First-principles data

HSE gives the Y_C defect in 4H-SiC (#186) (4H structure, yttrium shifted off the quasicubic carbon site to an interstitial-like position next to the vacancy, charge state +3) (remark: from a small supercell, whose images affect the defect strongly) an on-site spring constant k_min of yttrium in the most compliant direction of 11.1 eV/Å², an on-site IFC of Y (intermediate axis) of 18.0 eV/Å² and a largest eigenvalue of the on-site force-constant matrix of Y of 39.6 eV/Å².